Simulation summary

Compound  Case  Functional  Shortest distance from the molecule's Mo to an inhibitor's Cl [angstrom]  d_min(Cl_molecule–Ti_surface) [angstrom]  Precursor Mo height above the top non-hydrogen atom of the undisturbed layer [angstrom]  Bader net charge of the adsorbate [e]
clean TiN (100) facet  MoCl5 adsorbed on a full inhibitor layer of trichloro(propyl)silane (bound by Si(nPr)Cl3 → SiC3H7Cl2* + Cl*; 1.7 per nm²), simulation cell cross-section 1.78 nm²  r2SCAN+rVV10  2.50  2.41  -0.7  -1.00